{"compound": "monoclinic hafnium(IV) oxide", "system": "Si_Hf–Mg_Hf complex", "method": "HSE06 hybrid DFT", "remark": "the host may rearrange around Mg_Hf–Si_Hf(0)", "Eb (energy released on pairing) for Mg_Hf⁰ + Si_Hf⁰ -> (Mg_Hf-Si_Hf)⁰ [eV]": 1.21}